Simulation summary

PBEsol+DMFT gives D03 Fe$_3$Si a largest screened d-shell local moment in the paramagnetic phase of 2.357 μ_B and a highest instantaneous on-site magnetic moment of the d electrons of 2.617 μ_B.

DFT-HSE06 predicts that ordered In$_{0.25}$Al$_{0.75}$P$_{0.5}$Sb$_{0.5}$ (No. 5) has an average electron effective mass of 0.36 mₑ.

DFT (LDA) predicts that neutral interstitial Fe in Ba$_2$Fe$_2$OSe$_2$F$_2$ (No. 139) (36-atom supercell, elemental reference states) (remark: doubtful: it includes the strain energy of another functional's geometry) has a defect formation energy of 4.13 eV.

DFT-HSE06 gives a neutral Zn vacancy defect (site 3 of 3) in Ba$_2$Zn$_4$Ga$_3$Si (No. 115) (30-atom supercell, elemental reference states) (remark: doubtful: it includes the strain energy of another functional's geometry) a defect formation energy of 0.88 eV.

r2SCAN+SOC gives Nb$_2$V$_2$C$_3$ (No. 12) an average DOS within approximately ±0.2 eV of the Fermi level of 0.499 states/eV per atom.

PBEsol+DMFT gives Sr$_2$MnS$_2$F$_2$ (No. 115) a largest screened d-shell local moment in the paramagnetic phase of 4.762 μ_B and a highest instantaneous on-site magnetic moment of the d electrons of 4.787 μ_B.

DFT-HSE06 gives an In substitutional on Al (site 1 of 5) in NiAg$_4$Al$_5$ (No. 6) (1 out of 20) an average DOS within approximately ±0.4 eV of the Fermi level of 0.213 states/eV per atom.

DFT-r2SCAN predicts that a Pb substitutional on Li in LiAg$_3$Br$_4$ (No. 121) (1 out of 4) has a cell parameter a of 5.955 Å, a cell length c of 13.17 Å, an average distance from the dopant site to its 4 nearest neighbors of 3.003 Å and a relative change in volume per atom of 1.149 %.

DFT-HSE06 predicts that HfRhNiSn (No. 216) has a calculated E$_g$ of 0.00 eV.

TASK predicts that the neutral C interstitial in TiCo$_2$NiSi$_2$ (No. 11) (24-atom simulation cell) has an average DOS within approximately ±0.4 eV of the Fermi level of 0.522 states/eV per atom.

DFT-HSE06 predicts that neutral Fe on the Mg site in MgFe$_2$ (No. 227) (supercell size: 24 atoms, chemical potential limit: Mg-rich) (remark: doubtful: it includes the strain energy of another functional's geometry) has a defect formation energy of -0.23 eV.

PET-OMat-S (machine-learned potential) predicts that the neutral H interstitial in MoNi$_{14}$Ga (No. 123) (32-atom supercell, elemental reference states) has a defect formation energy of -0.08 eV.

DFT-r2SCAN gives the (311) surface of L12 Pt3Ag (Pm-3m) (7.1 Å film) a vacuum work function of 5.24 eV.

DFT-r2SCAN gives P substituting for C in YMnC2 (P63/mmc) (1 in 16) (remark: doubtful) a net μ$_{spin}$ per cell of 20.26 μ_B.

DFT-PBEsol predicts that the (100) surface of MgZnS2 (Pnma) (9.4 Å film) has an IP of 5.68 eV.

DFT-PBEsol gives BeZnTe$_2$ (010) (No. 8) (film thickness 8.2 Å) a calculated direct band gap of 2.264 eV.

DFT-r2SCAN predicts that PdAuAgIn (100) (No. 119) (film thickness 4.2 Å) has a vacuum work function of 4.43 eV.

PBEsol+DMFT gives Y2FeAl2Ga4 (I4/mmm) a largest screened d-shell local moment in the paramagnetic phase of 1.016 μ_B, a highest instantaneous on-site magnetic moment of the d electrons of 1.877 μ_B and a quasiparticle mass renormalisation of 1.783.

DFT-PBEsol gives BaMnRuP$_2$ (100) (No. 119) (film thickness 7.8 Å) a surface formation energy of 1.48 J/m^2.

DFT-HSE06 predicts that BaMgLaBiO5 (Imm2) has a mean interatomic distance between bismuth and its 7 nearest neighbouring atoms of 2.461 Å.

DFT-PBEsol predicts that Sc$_5$PtIn$_4$ (No. 123) has an average DOS within approximately ±0.2 eV of the Fermi level of 0.838 states/eV per atom.

DFT-r2SCAN gives LaYAgAl (110) (No. 216) (film thickness 10.4 Å) a calculated E$_g$ of 0.00 eV.

DFT (LDA) predicts that AlGeSe (No. 12) has a cell volume per atom of 23.4 Å³/atom.

B1WC predicts that Cr substituting for Cu in stannite Cu2CdSnSe4 (I-42m) (1 in 10) (remark: doubtful: the k-mesh, or the interpolation on it, may be too coarse) has a calculated largest eigenvalue gap in the neighborhood of the Fermi level of 0.603 eV, a calculated highest occupied to lowest unoccupied eigenvalue gap of 0.603 eV, a net μ$_{spin}$ per cell of 3 μ_B and a largest atomic spin magnetic moment of 3.720 μ_B. When undoped Cu2CdSnSe4 (stannite, I-42m) is measured, the band gap is 0.9 eV (298 K).

DFT-HSE06 predicts that Y$_2$ScN$_3$ (010) (No. 71) (film thickness 9.5 Å) has an IP of 3.69 eV.

DFT-PBEsol gives neutral Mg on the Rh site in Mg$_4$RhPd$_2$Au (No. 166) (32-atom simulation cell) an average DOS within approximately ±0.4 eV of the Fermi level of 0.383 states/eV per atom.

PBEsol+DMFT gives NiCo$_2$Se$_4$ (010) (No. 12) (film thickness 3.5 Å) a largest screened d-shell local moment in the paramagnetic phase of 0.307 μ_B, a highest instantaneous on-site magnetic moment of the d electrons of 1.524 μ_B and a quasiparticle mass renormalisation of 1.378.

HISS gives KNa$_2$NiO$_2$ (No. 139) a cell volume per atom of 16.2 Å³/atom.

DFT-PBEsol predicts that CaHfN$_2$ (11-20) (No. 166) (film thickness 11.4 Å) has an electron affinity χ of 2.53 eV.

RS-DDH gives a neutral Br-on-Cl antisite in InClBr2 (C2) (32-atom cell) a calculated largest eigenvalue gap in the neighborhood of the Fermi level of 4.790 eV and a calculated highest occupied to lowest unoccupied eigenvalue gap of 4.790 eV.

PET-OMAD-S (machine-learned potential) predicts that a neutral Ti vacancy defect (next to 2 Bi and 10 Ti) in Ti$_7$Bi (No. 139) (supercell size: 32 atoms, chemical potential limit: Bi-rich) has a defect formation energy of 1.39 eV.

DFT-r2SCAN predicts that ordered Hf$_{0.5}$Zr$_{0.5}$Si (110) (No. 123) (film thickness 8.0 Å) (remark: doubtful) has an average DOS within approximately ±0.2 eV of the Fermi level of 0.302 states/eV per atom.